DFT results

crystal, system, method, remark, result
clean rutile SnO2 (110) surface, "ordered monolayer of the sulfonic acid C4H10O3S (R-SO3H → RSO3* + H*, R = butyl, H* on a surface anion), areal density 3.11 nm⁻², 2-molecule supercell", optB88-vdW on rev-vdW-DF2 geometries, this kind of calculation missed its lab check; sensitive to the slab's thickness; such changes were mostly too negative, coating-induced vacuum level shift without band bending -1.47 eV
bare Al(111) surface, "ordered monolayer of the phosphonic acid C10H6F17O3P (R-PO(OH)2 → RPO3H* + ½ H2, R = 1H,1H,2H,2H-perfluorodecyl), areal density 2.42 nm⁻², 1-molecule supercell", rev-vdW-DF2, this kind of calculation missed its lab check; such changes were mostly too negative; a thicker slab binds a little more weakly, work function shift relative to the uncoated surface -0.07 eV